First-principles data

| Compound | Case | Functional | Remark | Isotropic ²⁹Si hyperfine coupling a [MHz] | Axial ²⁹Si hyperfine coupling b (A∥ = a + 2b) [MHz] |
|---|---|---|---|---|---|
| α-quartz SiO2 | C_O–N_O, charge 0, spin 1/2, about C1 symmetry, nucleus: Si with 3 O at 1.62 to 1.64 Å and 1 C at 1.87 Å, 1.87 Å from the atom with the most spin | DD-PBE0 on HSE06 geometries | the isotropic part lacks core polarization | 38.2 | -3.25 |